Computed values

compound	space group	system	method	remark	result	experiment
CuGaGe2P4	I-4, tetragonal	temperature: 300	Boltzmann equation in PET-MAD, on a structure that the potential relaxed and DFT didn't	-	κC/(κP + κC) at 300 K (phonon BTE, ML potential) 0.39 %; 4ph share of the total scattering rate of heat-carrying phonons at 300 K (phonon BTE with an ML potential) 11.7 %; mean free path above which phonons carry half of the heat at 300 K (Boltzmann transport, machine-learned potential) 333.8 nm; κph(300 K) along a from Boltzmann transport with a machine-learned force field 34.44 W m⁻¹ K⁻¹; κph,b (300 K, MLIP + BTE) 34.44 W m⁻¹ K⁻¹; c-axis lattice thermal conductivity at 300 K from the Boltzmann transport equation with a machine-learned potential 33.61 W m⁻¹ K⁻¹	-
Ga4BiSb3	R3m, rhombohedral	-	DFT-r2SCAN	-	volume 29.6 Å³/atom	-
In2C3Te3	P-3m1, trigonal	-	DFT-HSE06	-	calculated smallest valence-to-conduction band separation at the same k-point 0.10 eV	-
Y4GaS3	R-3m	(01-18) surface	DFT-PBEsol	-	electron work function 3.09 eV	-
Ga2BP3N8 (0001) surface	R3, rhombohedral	-	DFT-r2SCAN	may be polar	surface energy σ 2.09 J/m²	-
ordered SnTe0.5Se0.5	Pmc21, orthorhombic	-	r2SCAN+rVV10	-	volume 29.9 Å³/atom	-
HoOsB2	Pnma	-	DFT-r2SCAN	4f moments left out	net magnetic moment μ 0.00 Bohr magnetons per atom	-
CuCdGaS3	Cm, monoclinic	-	DFT-HSE06	-	net magnetic moment μ 0.00 Bohr magnetons per atom	-
K12Pr10Se3S20	P2, monoclinic	gap: HSE06, wavelength: 589, thickness: 500	r2SCAN+rVV10 with independent particles and HSE06's gap, at long wavelengths	-	long-wavelength refractive index (IPA) 2.21; long-wavelength birefringence in the independent-particle approximation 0.238	-
Rb4Bi4O11F	I4/mmm, tetragonal	-	r2SCAN+rVV10, from the Fermi surface	-	⟨ωp⟩ 2.97 eV	-
Li16Cu32GaGe3Si12	Fmmm	-	DFT-r2SCAN	-	minimum plasma energy over polarizations 5.94 eV; middle principal plasma frequency normalised by the highest 0.99; flat-surface solar absorptance 28 %; light transmittance τv of a layer of thickness 10 nm under daylight illumination 72 %; localized surface plasmon resonance quality factor −ε1/ε2 at 633 nm 2.79; spectral reflectance at 633 nm 77 %	-
thallium bismuth diselenide (TlBiSe2)	P-3m1, trigonal	-	r2SCAN+rVV10	-	net magnetic moment μ 0.00 Bohr magnetons per atom	-
Mg6Ge2C3	C2/m, monoclinic	-	DFT-HSE06	-	calculated smallest valence-to-conduction band separation at the same k-point 0.73 eV; crystallographic density Dx 2.67 g cm⁻³; energy relative to competing phases 151 meV/atom	-
Hf2Zr2Os2PdPtSb4 (010) surface	Pmm2, orthorhombic	-	DFT-r2SCAN	may be polar	surface energy σ 1.71 J/m²	-
K2Cu3Se3 (20-1) surface	C2/m, monoclinic	-	r2SCAN+rVV10	-	electron work function 4.24 eV	-
ZrAuIn	F-43m, cubic	temperature: 900, bands: hse06, carriers: holes, doping: 19	r2SCAN's bands fitted to HSE06's (with spin-orbit coupling)	-	HSE06+SOC band gap of the bands used 0.58 eV	-
W6B2Se6S9	P31m, trigonal	-	r2SCAN+rVV10	-	net magnetic moment μ 0.00 Bohr magnetons per atom	-
RaPo	Fm-3m	temperature: 300, mass of: Po, mass: 127.6	Boltzmann equation in r2SCAN, with Po's mass set to 127.6	-	average lattice thermal conductivity at 300 K (BTE, r2SCAN) with the atomic mass of one element changed 4.42 W m⁻¹ K⁻¹; lattice thermal conductivity along the most conductive direction at 300 K (BTE, r2SCAN, atomic mass of one element changed) 4.42 W m⁻¹ K⁻¹; lattice thermal conductivity along the least conductive direction at 300 K (BTE, r2SCAN, one element's atomic mass modified) 4.42 W m⁻¹ K⁻¹; ratio of maximum to minimum directional lattice thermal conductivity at 300 K from the Boltzmann transport equation with r2SCAN and an altered atomic mass for one element 1.00; mean phonon thermal conductivity of the isotopically pure crystal at 300 K from the Boltzmann transport equation in r2SCAN, with the mass of one element altered 4.42 W m⁻¹ K⁻¹; mean relative phonon linewidth at 300 K (BTE, r2SCAN, one element's mass changed) 1.21 %	-
Nd2TiO5	P21/c	-	DFT-PBEsol	-	compression modulus 75 GPa	-
Ca2InO(OH)3	R3m, rhombohedral	-	DFT-r2SCAN	-	crystallographic density Dx 3.28 g cm⁻³; energy relative to competing phases 64 meV/atom; E_coh 4.42 eV atom⁻¹	-
GeTa5N4	P-6m2	-	DFT-r2SCAN	-	ΔEf -1.01 eV atom⁻¹	-
CsNa3Ga4Sb16	Pm	-	r2SCAN+rVV10	-	compression modulus 26 GPa	-
Al4Si3O12 (100) surface	I-42d, tetragonal	-	DFT-r2SCAN	-	surface energy σ 1.87 J/m²	-
chalcopyrite cadmium germanium diarsenide	-	temperature: 300, grain: 50	DFT-r2SCAN	-	lattice contribution to the thermal conductivity at 300 K, maximized over direction (Boltzmann equation, r2SCAN functional) 7.47 W m⁻¹ K⁻¹; isotopically pure average lattice thermal conductivity at 300 K (r2SCAN, BTE) 7.42 W m⁻¹ K⁻¹; four-phonon scattering fraction for heat-carrying modes at 300 K from the Boltzmann transport equation with r2SCAN 12.6 %; Λ50 at 300 K (phonon BTE, r2SCAN) 241.1 nm; κL along a at 300 K (BTE, r2SCAN) 7.27 W m⁻¹ K⁻¹; κph(300 K) parallel to b from the Peierls–Boltzmann equation at the r²SCAN level 7.27 W m⁻¹ K⁻¹	thermal conductivity 4.18 W/(m K) (single crystal, in the basal plane)
SrN2	I4/mmm	-	r2SCAN+rVV10	-	ΔEf -0.73 eV atom⁻¹	-
GeIr2S3	P21, monoclinic	-	r2SCAN+rVV10	-	volume 15.7 Å³/atom	-
wolframite-type gallium orthoniobate	-	-	DFT-r2SCAN	-	modulus of elasticity in shear 82 GPa; elastic modulus 219 GPa	-
KMo3Se3	P63/m, hexagonal	-	DFT-r2SCAN	-	transparency bandwidth above the lowest plasmon energy 1.14 eV; bandwidth of hyperbolic dispersion 0.44 eV; CIELAB chroma 4; L* 68; a* (CIE 1976 L*a*b*) -1; CIELAB yellow-blue coordinate b* -4	-
NaBeSb	P63/mmc	-	r2SCAN+rVV10	-	net magnetic moment μ 0.00 Bohr magnetons per atom	-
Tl6Se3I	P21/m, monoclinic	-	r2SCAN+rVV10	-	crystallographic density Dx 8.00 g cm⁻³; energy relative to competing phases 68 meV/atom; E_coh 2.78 eV atom⁻¹; DOS at EF 0.36 per eV per atom	-
Mg4Ti2Ta3N9	P-3m1, trigonal	-	DFT-r2SCAN	-	ΔEf -1.41 eV atom⁻¹	-
BeSnAsP	Cc, monoclinic	-	DFT-r2SCAN	-	κL along a at 300 K (BTE, r2SCAN) 27.39 W m⁻¹ K⁻¹; κph(300 K) parallel to b from the Peierls–Boltzmann equation at the r²SCAN level 28.19 W m⁻¹ K⁻¹; lattice thermal conductivity along [001] at 300 K obtained by solving the BTE with r2SCAN force constants 26.74 W m⁻¹ K⁻¹; Λ50 at 300 K (phonon BTE, r2SCAN) 462.0 nm; isotopically pure average lattice thermal conductivity at 300 K (r2SCAN, BTE) 29.83 W m⁻¹ K⁻¹; four-phonon scattering fraction for heat-carrying modes at 300 K from the Boltzmann transport equation with r2SCAN 5.8 %	-